Simulation summary

When the reaction AlCl* → Al* + Cl* on Al-terminated D023-ZrAl3(110) is calculated with rev-vdW-DF2, the length of the breaking Al-Cl bond in the transition state is 2.81 angstrom, the imaginary frequency of the transition state (magnitude, rigid slab) is 52 cm-1, the Q$_{ads}$^TS (Bader, net) is -0.64 e and the zero-point energy contribution to the forward activation barrier is -0.02 eV. We ran r2SCAN meta-GGA on the (111) surface of Ge (Fd-3m) (29.5 Å slab, relaxed in the 1×1 cell, cut between atomic planes 2.46 Å apart, for the outermost Ge atom) and found that its outward relaxation relative to the bulk-terminated position is -0.01 angstrom, its lateral displacement relative to the bulk-terminated position is 0.00 angstrom, its partial charge from Bader analysis is 0.01 e, its closest Ge–Ge separation is 2.445 angstrom and its local magnetic moment is 0.27 μ_B. When In$_{\mathrm{Ga}}$-Be$_{\mathrm{i}}$ in wurtzite GaN (P6$_{3}$mc) (charge +2, atom: In with 4 N at 2.09 to 2.21 Å, part of the defect) is calculated with r2SCAN ΔSCF (remark: such values missed their lab check, which had only other elements), the ΔE$_{B}$(In 3d) relative to In_Ga (q = 0) is 1.03 eV, the initial-state contribution to the In 3d core-level shift relative to substitutional In on the Ga site in charge state 0 is 1.01 eV and the final-state contribution to the In 3d core-level shift relative to In on the Ga site in charge state 0 is 0.02 eV. When AlH(CH$_{3}$)I* → AlH(CH$_{3}$)* + I* on Al/Cu-terminated θ-CuAl$_{2}$(101) is calculated with r2SCAN+rVV10//rev-vdW-DF2 (remark: the same calculation in rev-vdW-DF2 missed its lab check; the saddle has no imaginary mode on a rigid slab), the activation energy from the adsorbed reactant is 0.00 eV and the transition-state energy relative to the gas-phase reactant is -1.95 eV. We ran r2SCAN meta-GGA on interstitial O at the C core of the basal 90° Shockley partial in SiC (P63mc) (4H polytype, Burgers vector 1/3⟨1-100⟩, line along ⟨11-20⟩, glide plane (0001), core structure: glide set, with the double-period reconstruction, one defect per 12.3 Å of line) and found that its nearest-neighbour distance of O in the bulk, charge state 0 is 1.41 angstrom, its Löwdin charge of O in the bulk, charge state 0 is -0.57 e and its defect-induced volume change upon relaxation in the bulk, charge 0 is 10.0 Å³. When the reaction Si-O + H2S → Si-SH + H-O of one molecule with one Si-O bond in amorphous silicon oxycarbide with 9% C and no H (modelled as Si42C10O64) (at one 1.63 Å bond picked as typical, with the attacked Si bonded to 4 O, and the leaving O to 2 Si at an angle of 134° to the bond) is calculated with r2SCAN+rVV10 (remark: the glass is a bond-switching model), the ZPVE contribution to the reactant-complex energy (w.r.t. the infinitely separated molecule and glass) is 0.04 eV, the ZPE correction to the barrier measured from the separated reactants (free gas and empty glass) is 0.02 eV and the reaction-energy zero-point correction ΔZPE (free gas and pristine glass as reference) is 0.16 eV. We ran HSE06-D3(BJ)//r2SCAN+rVV10 on the ligand transfer F* + AlCl(CH3)2 → Cl* + AlF(CH3)2, which hands Cl to a top Si atom (originally bonded to 3 N and 1 F) on β-Si3N4(0001) with 6.0 F and 6.0 NH per nm² (1.50 nm² cell) (remark: not checked against measurements) and found that its E$_{ads}$ before reaction (negative = bound) is -0.97 eV and its reaction energy at infinite separation of both reactants and products is 0.34 eV. We ran DD-r2SCAN on Fe$_{\mathrm{Ga}}$-Si$_{\mathrm{Ga}}$ in beta-Ga$_{2}$O$_{3}$ (C2/m) (minimum-energy configuration at every charge state) (remark: the pair may not be bound; not checked against measurements) and found that its relaxation volume at charge +2, Fermi level at the top of the valence band is -4.8 Å³ and its relaxation volume in charge state +2 with the Fermi level at the conduction band minimum is 9.5 Å³.